## Co6Ga5Al in Cmmm
PBEsol results
elastic Debye temperature: 451.8 K

## KLi2LuSb2 in P-3m1
PBEsol results
elastic Debye temperature: 229.2 K

## Nb3As2P in Imm2
PBEsol results
elastic Debye temperature: 476.8 K

## Hf2Ti2N3 in C2/m
PBEsol results
elastic Debye temperature: 536.6 K

## HfRuCoAl in Imm2
PBEsol results
elastic Debye temperature: 433.8 K

## SiGe2 in C2221
PBEsol results
elastic Debye temperature: 396.7 K

## CrB4 (chromium tetraboride) in Immm
PBEsol results
elastic Debye temperature: 1327 K

## Pt5NiGeSi2 in Amm2
PBEsol results
elastic Debye temperature: 213.1 K

## Mg2Zn4S5Te in Cm
MACE-MPA-0 (machine-learned potential) results
elastic Debye temperature: 287.8 K

## Sc6Ru5Ag in Immm
PBEsol results
elastic Debye temperature: 371.2 K

## SrMg3ZnO5 in Cm
MACE-MPA-0 (machine-learned potential) results
elastic Debye temperature: 508.8 K

## Y3Cu4Ga4 in Immm
PET-MAD-S 1.6 (machine-learned potential) results
elastic Debye temperature: 335.4 K

## Sc4STe5 in C2/m
PBEsol results
elastic Debye temperature: 240.3 K

## Co4Pt5Cu in Cm
PET-OMat-S (machine-learned potential) results
elastic Debye temperature: 287.3 K

## Pd4Au5 in Immm
PBEsol results
elastic Debye temperature: 225.8 K

## Pd6CuAl2 in Fmmm
PBEsol results
elastic Debye temperature: 349.4 K

## Cs4BeAs2 in R-3m
LDA results
elastic Debye temperature: 126.3 K

## FeNi4Al3 in Cmmm
PET-OMat-S (machine-learned potential) results
remark: not the ground state
elastic Debye temperature: 429.9 K

## Ga3AlP2As2 in Fmm2
SevenNet-0 (machine-learned potential) results
elastic Debye temperature: 324.7 K

## CsRbBi2O5 in P1
PBEsol results
elastic Debye temperature: 145.6 K

## CoCuAl2 in Cmme
r2SCAN results
elastic Debye temperature: 580.3 K

## Pt5NiGe4 in Amm2
PBEsol results
elastic Debye temperature: 267.7 K

## In3AlP2As2 in Fmm2
SevenNet-0 (machine-learned potential) results
elastic Debye temperature: 258.2 K

## KNaRu2O6 in C2/c
r2SCAN results
remark: not the ground state
elastic Debye temperature: 214.1 K